DFT results

compound & case & functional & shortest Al-Ni bond length between adsorbate and surface [Å] \\
\hline
TMA/NiAl(110) (clean surface) & coverage 1.08 per nm², intact & rev-vdW-DF2 & 2.67 \\